AlGeTe₃ [No. 162]
functional: r²SCAN+rVV10
computed Eg (monolayer): 1.62 eV
computed minimum vertical band gap of the free-standing layer: 1.71 eV
computed monolayer band gap with spin-orbit coupling: 1.37 eV

CaYCuTeSe₂ [No. 63], Hᵢ
functional: r²SCAN+rVV10 with HSE06 band edges
remark: further charges may be stable
ZPL position for electron capture by a center of charge 0: 0.75 eV
lattice reorganization energy λ (e⁻ capture, initial q = 0): 0.44 eV
mean phonon energy ħω for electron capture at q = 0: 89 meV
classical ΔEb for nonradiative electron capture at charge 0: 0.05 eV

RhSbSe [No. 198], Br_Se
functional: r²SCAN with HSE06 band edges
remark: further charges may be stable
(+1/0) defect level above the top of the valence band: 1.14 eV
donor ionization energy (+1/0): 0.05 eV

YPO₄ (yttrium phosphate) [No. 14], (001) surface plane, top layer a half layer of O, then Y
functional: r2SCAN meta-GGA
computed electronic band gap of the surface: 5.62 eV

4H-silicon carbide, P_C-B_Si pair
functional: r2SCAN meta-GGA
remark: B_Si–P_C(0) can rearrange into a lower defect
binding energy Eb for B_Si⁻¹ + P_C⁺¹ -> (B_Si-P_C)⁰ (energy released on pairing): 1.64 eV

monoclinic HfO2 [P21/c], Lu on Hf's site next to Mg on Hf's site
functional: HSE06 hybrid DFT
remark: the host may rearrange around Lu_Hf–Mg_Hf(+1); the host may rearrange around Lu_Hf–Mg_Hf(0)
(+1/0) defect level above the top of the valence band: 0.35 eV
donor ionization energy (+1/0): 5.34 eV

O3-NaRhO₂ [No. 166], Cl_O
functional: r²SCAN with HSE06 band edges
remark: further charges may be stable
N_unpaired (q = +1): 0.00
N_unpaired (q = 0): 1

half-Heusler TiNiSn [F-43m], (110) surface, ending in TiNiSn over TiNiSn, from the bulk band edges
functional: r2SCAN meta-GGA
electron affinity (EA): 4.12 eV